First-principles data

formula; space group; case; method; calculated band gap [eV]
Pt2Pd3Cu; P4/mmm; -; BEEF-vdW; 0.00
Pb₃CdTe₄; P-43m, cubic; constrained to the Pb₃ZnTe₄ lattice; LDA; 0.00
Nb₂Ti₃Mo₄; P-3m1, trigonal; -; HSE06; 0.00
double perovskite Sr₂AlTaO₆; Fm-3m, cubic; (110) in-plane biaxial strain of +1.5%; r2SCAN; 3.96
V4Nb2MoWSe16; Amm2; -; optB88-vdW; 0.00
Y3Tl; Pm-3m; -1.5% biaxial strain in the (111) plane; HSE06; 0.00
SrMgO₄; C2, monoclinic; ε_biax = +1.5% in the (100) plane, all other strains zero; PBEsol; 2.67
MgZn3STe3; Amm2; +2% uniaxial strain along [100], other dimensions held; TPSSh; 1.28